We ran PBEsol on C on the Se site (C_{Se}) in InAgSe2 (R-3m) (12.5% C doping) and found that its electronic density of states near the Fermi level (within about 0.4 eV) is 0.448 states/eV per atom.